Simulation summary

SnPt4Se10 (P-3m1) / HSE06+D3(BJ) / bulk modulus: 65 GPa